A surface Si atom (bonded to 4 N, and to Zn of the adsorbate; 1.8 Å below the adsorbate-free surface's top heavy atom) beside reacted ZnEt2 (split into C2H5Zn (on N and Si) and C2H5 (on Si)) on bare (0001) β-Si₃N₄ (coverage 0.67 per nm²) was studied in r2SCAN+rVV10 (remark: the surface is metastable, as it has a lower form; other products may be lower), where its shortest Si–N bond length equals 1.70 Å, its longest Si–N bond equals 1.76 Å and its distance from surface Si to the bonded Zn atom of the adsorbate equals 2.53 Å.